{"formula": "ZrSiO4", "sg": "#141", "case": "Al–F defect pair (Al_Si–F_O), lowest-energy configuration for each charge state", "xc": "DD-r2SCAN", "remark": "not checked against measurements", "relaxation volume (charge 0) [Å³]": 4.1, "slope of the formation energy with tensile biaxial strain in the (001) plane (charge 0) [meV/%]": -28, "slope of the formation energy with tensile strain under uniaxial stress along [100] (charge 0, minimum over orientations) [meV/%]": -42, "slope of the formation energy with tensile strain under uniaxial stress along [100] (charge 0, maximum over orientations) [meV/%]": 15}
{"formula": "α-Al2O3", "sg": "R-3c", "case": "Ca on Al's site next to Cl on O's site, in its lowest form at each charge", "xc": "r2SCAN", "remark": "not checked against measurements", "relaxation volume (charge 0) [Å³]": 22.4, "slope of the formation energy with tensile biaxial strain in the (001) plane (charge 0) [meV/%]": -666, "slope of the formation energy with tensile strain under uniaxial stress along [100] (charge 0, minimum over orientations) [meV/%]": -253, "slope of the formation energy with tensile strain under uniaxial stress along [100] (charge 0, maximum over orientations) [meV/%]": -209}
{"formula": "baddeleyite-type HfO2", "case": "Mg–Sc defect pair (Mg_Hf–Sc_Hf), lowest-energy configuration for each charge state", "xc": "r2SCAN", "remark": "not checked against measurements", "relaxation volume (charge -1, Fermi level at the valence band top) [Å³]": 0.9, "relaxation volume (charge -1, Fermi level at the conduction band bottom) [Å³]": 0.0, "slope of the formation energy with tensile biaxial strain in the (001) plane (charge -1, Fermi level at the valence band top) [meV/%]": -15, "slope of the formation energy with tensile strain under uniaxial stress along [100] (charge -1, Fermi level at the valence band top) [meV/%]": -74}
{"formula": "4H-SiC", "case": "Al–B defect pair (Al_Si–B_C), lowest-energy configuration for each charge state", "xc": "r2SCAN", "remark": "not checked against measurements", "relaxation volume (charge 0) [Å³]": 8.1, "slope of the formation energy with tensile biaxial strain in the (001) plane (charge 0) [meV/%]": -158, "slope of the formation energy with tensile strain under uniaxial stress along [100] (charge 0, minimum over orientations) [meV/%]": -142, "slope of the formation energy with tensile strain under uniaxial stress along [100] (charge 0, maximum over orientations) [meV/%]": -24}
{"formula": "monoclinic ZrO2", "case": "Cl–Nb defect pair (Cl_O–Nb_Zr), lowest-energy configuration for each charge state", "xc": "r2SCAN", "remark": "not checked against measurements", "relaxation volume (charge -1, Fermi level at the valence band top) [Å³]": 5.3, "relaxation volume (charge -1, Fermi level at the conduction band bottom) [Å³]": 5.2}
{"formula": "HfZrO4", "sg": "#7", "case": "Sc–vacancy defect pair (Sc_Hf–V_O), ordered alloy, ground-state structure in each charge state", "xc": "DD-r2SCAN", "remark": "not checked against measurements", "relaxation volume (charge 0) [Å³]": -0.4}
{"formula": "alpha-quartz SiO2", "sg": "P3221", "case": "Hf on Si's site next to Zr on Si's site, in its lowest form at each charge", "xc": "r2SCAN", "remark": "depends on the cell's size; not checked against measurements", "relaxation volume (charge +1, Fermi level at the valence band top) [Å³]": 19.2, "relaxation volume (charge +1, Fermi level at the conduction band bottom) [Å³]": 34.1}
{"formula": "InP", "case": "Tc substituting for In (Tc_In), lowest-energy configuration for each charge state", "xc": "r2SCAN", "relaxation volume (charge +1, Fermi level at the valence band top) [Å³]": -12.3, "relaxation volume (charge +1, Fermi level at the conduction band bottom) [Å³]": 1.4, "slope of the formation energy with tensile biaxial strain in the (001) plane (charge +1, Fermi level at the valence band top) [meV/%]": 48, "slope of the formation energy with tensile strain under uniaxial stress along [110] (charge +1, Fermi level at the valence band top) [meV/%]": 24}